Calculated properties

amorphous In-Zn-O with In:Zn = 1:1, Zn atom (bonded to 4 O; 3.14 Å from the defect) at an O vacancy (charge +2; the missing O was bonded to 2 In and 2 Zn; nearest metals Zn at 2.1 Å, In at 2.3 Å, In at 2.5 Å, Zn at 3.0 Å and Zn at 3.1 Å)
functional: DFT-r2SCAN
remark: not checked against measurements; a learned potential made the glass; without the cell's charged background, about 0.2 eV higher per unit of positive charge; with the core hole its sign may differ
initial-state Zn 1s binding-energy shift (relative to its element's mean in the defect-free film): 0.21 eV
initial-state Zn 1s binding-energy shift (relative to the same atom without the defect): 0.12 eV

SiH3(NiPr2)/freestanding 1L-MoS2 with V_S in the top S plane at a concentration of 1 per 16 sites of that plane, undissociated, 0.72 molecules/nm²
functional: r2SCAN+rVV10
net Bader charge on the adsorbate: 0.01 e
vacuum level shift on adsorption: -0.28 eV

N(CH3)2 adlayer on the Si-terminated NiSi2(111) surface, simulation cell of 1.15 nm² in the surface plane
functional: rev-vdW-DF2
work function (3.5 per nm²): 3.80 eV
mean Bader charge per adsorbate (3.5 per nm²): -0.73 e
work function (4.3 per nm²): 3.72 eV
mean Bader charge per adsorbate (4.3 per nm²): -0.74 e
work function (5.2 per nm²): 3.65 eV
mean Bader charge per adsorbate (5.2 per nm²): -0.73 e

W (Im-3m), slip by 1/2[1-11] on the (110) plane, 2% in-plane biaxial tension (strain)
functional: LDA on r2SCAN geometries
remark: not checked against measurements
unstable stacking fault energy (relaxed only along the normal): 1836 mJ/m²

IrF6/AlH(CH3)2 thermal ALD of IrAl (IrF6 dosed first) on Al/Ir-terminated IrAl(110), doses: 10 Pa for 2 s then 100 Pa for 10 s, with 5 s purges
functional: a mean-field microkinetic model on RPBE//rev-vdW-DF2 (worse than guessing on published processes)
remark: this model missed its lab check; some by-products' volatility is assumed; saturation is unsure, as dense layers rebuild the surface; self-limited growth, off the film's composition, with solid C favoured
net Al growth per cycle (300 °C): 0.00 atoms/nm²
net Ir growth per cycle (300 °C): 1.2 atoms/nm²

amorphous In-Ga-Zn-O (In:Ga:Zn = 2:3:1), O atom (bonded to 2 Ga and 2 Zn; 2.64 Å from the defect) at an O vacancy holding one H (charge -1; as H on metal; the missing O was bonded to 1 In and 2 Ga; nearest metals Ga at 2.0 Å, In at 2.1 Å, Ga at 2.2 Å, Ga at 2.6 Å and Ga at 3.4 Å)
functional: LAK on r2SCAN geometries
remark: such values missed their lab check; a learned potential made the glass; it may ionize in a larger cell; metals trap two of the electrons, and in HSE06 such forms are almost never as stable as charge +1
quadrupole coupling C_Q of ¹⁷O: -1.95 MHz

an O vacancy with added 2 H near the interface of amorphous Al2O3 on amorphous InGaZnO4, 1.6 Å into the amorphous InGaZnO4 from interface 2
functional: DFT-r2SCAN
remark: one site in one model; the passivant doesn't stay bonded at the defect; not checked against measurements
binding energy (positive if bound) relative to 2 free H atoms (charge 0 before and after): 4.03 eV

interstitial H in non-crystalline Ga-Zn oxide of metal ratio Ga:Zn = 1:2, N = 156 atoms, sample 2, E_F − E_CBM = 0, with respect to ½H2
functional: DD-PBE0
remark: a learned potential made the glass; not checked against measurements
formation energy at the most stable site (charge +1): -0.58 eV
formation energy at the most stable site (charge -1, counting only the hydride at -1): -0.03 eV